DFT results

Compound  Symmetry  Case  Theory  Result
CdGeAsSb  Cc, no. 9  -  DFT-PBEsol  lowest zone-centre optic mode frequency (negative when imaginary) 35.17 1/cm
Nb2VRh  P4/mmm, no. 123  +4.5% biaxial strain in the (001) plane, other dimensions held  DFT-r2SCAN  DOS within ~0.2 eV of EF 0.921 states/eV per atom; average electron speed at the Fermi level 3.004 10⁵ m/s; energy difference ΔE with respect to the unstrained lattice 84.76 meV atom⁻¹; average in-plane normal stress (+ tensile, − compressive) 17.32 GPa
Pt2Ge  I4/mmm, no. 139  -  DFT-r2SCAN  DOS within ~0.2 eV of EF 0.254 states/eV per atom; average electron speed at the Fermi level 10.90 10⁵ m/s; Drude plasma energy ħω_p averaged over directions 7.126 eV; in-plane Drude plasma frequency 5.912 eV; ħω_p,c 9.080 eV; bulk resistivity × MFP, directional mean 11.30 10⁻¹⁶ Ω m²
YInSi2O7  C2, no. 5  -  DFT-r2SCAN  CBM effective mass 0.48 m_0